C [Fd-3m], Pd on C's site, charge -2, spin 1, about C3v symmetry, nucleus: Pd with 12 C at 1.88 to 2.56 Å, part of the defect and with the most spin / PBEsol on HSE06 geometries (remark: transition-metal guests' couplings missed their lab check; the orbital term is left out, and may be large) / axial ¹⁰⁵Pd hyperfine coupling b (A∥ = a + 2b) 18.8 MHz
zincblende SiGe, Pd_Si, an ordered alloy, charge -1, spin 1/2, about C1 symmetry, nucleus: Pd with 4 Ge at 2.39 to 2.42 Å, part of the defect and with the most spin / DFT-HSE06 (remark: transition-metal guests' couplings missed their lab check; not the lowest state that a search found; the ground state is unsure; sensitive to the k-mesh; the orbital term is left out, and may be large) / axial ¹⁰⁵Pd hyperfine coupling b (A∥ = a + 2b) -20.9 MHz